{"formula": "(110) RbK2P surface", "sg": "Fm-3m", "case": "11.2 Å film", "xc": "HSE06", "surface energy γ [J/m2]": 0.27}
{"formula": "Hf2Zr2SnS10", "sg": "P-1", "case": "neutral missing S atom (next to 2 Hf and 1 Zr), 30-atom cell, from the pure elements", "xc": "PET-MAD-S 1.6+D3(BJ) (machine-learned potential)", "defect formation energy [eV]": 3.40}